Calculated properties

With PBEsol on rescaled r2SCAN geometries, we obtain for He bound to the N vacancy in hafnium nitride (space group Fm-3m) (remark: not checked against measurements) a log₁₀(N_vac/N_host) for a trapped He fraction of 0.5 at T = 100 °C of -12.6, a log₁₀(N_vac/N_host) for a trapped He fraction of 0.5 at T = 400 °C of -7.5 and a log₁₀(N_vac/N_host) for a trapped He fraction of 0.5 at T = 800 °C of -5.2. Calculations on the complex formed by a missing In atom and a Hf substitutional on In in bixbyite indium(III) oxide (space group Ia-3) (charge -1, spin 1/2, on the In site with 6 O at a mean 2.18 Å and the In site with 6 O at a mean 2.19 Å, about C1 symmetry, nucleus: In with 6 O at 2.14 to 2.20 Å, 4.5 Å from the atom with the most spin) with r2SCAN on HSE06 geometries (remark: this charge is never the stable one) yield a CQ(¹¹⁵In) of 140 MHz and a spin density integrated over the atom's Voronoi cell of 0.000 electrons. Calculations on the dissociation of adsorbed SiBr(CH3)2 into adsorbed Si(CH3)2 and Br on W(110) with optB88-vdW//rev-vdW-DF2 (remark: the same calculation in rev-vdW-DF2 missed its lab check) yield an ETS − EIS, with the adsorbed reactant as initial state of 0.07 eV. With LAK on r2SCAN geometries, we obtain for an O atom (bonded to 1 Ga and 3 Zn; 3.11 Å from the defect) at interstitial H (charge -1; as a hydroxyl; nearest metals Zn at 2.4 Å, Zn at 2.5 Å, Zn at 2.5 Å, Zn at 2.8 Å and Zn at 3.1 Å) in Ga-Zn-O in the amorphous phase (Ga:Zn at. ratio 1:5) (remark: such values missed their lab check; a learned potential made the glass; it may ionize in a larger cell; metals trap two of the electrons, and in HSE06 such forms are almost never as stable as charge +1; the sign means little, as η is near 1) a ¹⁷O quadrupolar coupling constant C_Q of 1.62 MHz. Calculations on the aqueous-phase hydrolysis of the Sc-N linkage by H3O⁺ in the ScCl2(H2O)-NHSc(OH)2(H2O) cluster representing ScN (explicit solvation by 3 extra waters, 1 molar etchant, hydrolytic mechanism) with ωB97M-V/SMD//B3LYP-D4 (remark: this method missed its lab check; includes the metal's uptake of water; the metal may hold too few waters; forms with a further bridge, which can be much lower, were left out) yield a G(reactant complex) − G(separated reactants) at 25 °C of -141.4 kJ/mol, a Gibbs energy of the transition state relative to the separated reactants (Sc-N breaks and 2 H transfers, 25 °C) of -74.1 kJ/mol and a G(product complex) − G(separated reactants) at 25 °C of -179.0 kJ/mol. With LDA + Kubo-Greenwood on PBEsol geometries, we obtain for structurally amorphous Ru65W35 (quenched from the liquid, stationary atoms) (remark: the same calculation in r2SCAN missed its lab check on glasses; a learned potential made the glass) a residual electrical resistivity of 111 micro-ohm cm. Calculations on an O vacancy with added Cl near the interface of HfSiO4 on Si(001) (0.4 Å into the amorphous HfSiO4 from interface 1, the upper (001) face of Si against HfSiO4) with DFT (r2SCAN) (remark: one site in one model; shallow levels aren't counted) yield a stable charge state throughout the Si band gap of 1 e. With RPBE on r2SCAN geometries, we obtain for substitutional Ga on the Ru site in amorphous Ru70Ta30 (average over sites) (remark: the same calculation in r2SCAN missed its lab check; a learned potential made the glass; sites were chosen for an easy hop of the host's atom) a relative activation energy for vacancy hopping vs Ru (barrier difference less binding) of -0.51 eV. With PBEsol on rescaled r2SCAN geometries, we obtain for a single N atom inserted into amorphous Mo2C (single supercell, most stable site, Mo neighbour distances 1.98, 2.00, 2.10, 2.11, 2.20 Å, ZPE-uncorrected) (remark: not checked against measurements; a learned potential made the glass) an energy change per atom on dissolving from N2 gas into the most stable site of -1.40 eV. With LC-ωPBE-D3(BJ)/SMD//B3LYP-D4, we obtain for aqueous PAA/HF oxidation of the edge SiHF-Si bond on an H-terminated Si10 cage representing Si(100) (3 further explicit H2O molecules, [etchant] 1 M, preassociated, alternative path, one-step oxidation pathway) (remark: this method missed its lab check) an activation free energy at 25 °C (largest rise from the reactants or any earlier minimum) of 92.4 kJ/mol. With ωB97M-V//r2SCAN+rVV10 with a CCSD(T) cluster correction, we obtain for the etch step (*N)2(*NH)SiF + HF(g) → (*N)2SiF2···*NH2 (HF adding across the Si-N back bond (to *NH), with a neighbouring group of the surface as the proton's relay) on β-Si3N4(0001) surface with 6.0 NH2 and 6.0 NH groups per nm² (1.50 nm² supercell) (remark: not checked against measurements; other bonds change too) an energy of the product relative to the separated reactants of 0.28 eV. Calculations on one Re atom on free-standing monolayer 1H-WS2 with O in place of one S of the upper face (where it lands from above) with r2SCAN+rVV10 yield a Bader charge of Re of 0.78 e, a site-projected moment of Re (Hirshfeld scheme) of 2.10 μ_B, a net spin moment of 3 μ_B, a shortest Re-O distance of 1.89 Å, a shortest Re-S distance of 2.37 Å and a shortest Re-W distance of 2.50 Å. With LAK on r2SCAN geometries, we obtain for a Zn atom (bonded to 4 O; 3.83 Å from the defect) at interstitial H (charge +1; as a hydroxyl; nearest metals Zn at 2.5 Å, Ga at 2.5 Å, Zn at 2.5 Å, In at 2.7 Å and In at 2.7 Å) in amorphous indium gallium zinc oxide with an atomic ratio of In:Ga:Zn = 2:1:2 (remark: such values missed their lab check; a learned potential made the glass; includes a lasting rearrangement of the glass) a ⁶⁷Zn C_Q of -20.4 MHz. With DFT-PBEsol, we obtain for Se on O's site in beta-Ga2O3 (space group C2/m) (threefold (two octahedral Ga neighbors) O site, charge +2, Se relaxed off the site) a d(Se–Ga) for the 3rd closest Ga neighboring Se or its starting site of 2.68 Å and a longitudinal spring constant between selenium and its 3rd nearest gallium atom among the neighbors of its relaxed and initial positions of 2.3 eV/Å². Calculations on an ordered monolayer of the amine C8H19N (R-NH2 → RNH2*, R = octyl) on clean AlN(10-10) (4.32 molecules/nm², 2 per cell) with BEEF-vdW on rev-vdW-DF2 geometries (remark: this kind of calculation missed its lab check; such changes were mostly too negative; protons moved, so the layer isn't quite the equation's product) yield a ΔWF upon coating (vacuum-level offset, band bending not included) of -0.14 eV. With RPBE//rev-vdW-DF2, we obtain for loss of one I atom from adsorbed SiClI3 to the surface, forming SiClI2* and I*, on Si-terminated Mo5Si3(110) (remark: not checked against measurements) a reaction energy relative to isolated adsorbed species, without coadsorbate interactions of -0.34 eV.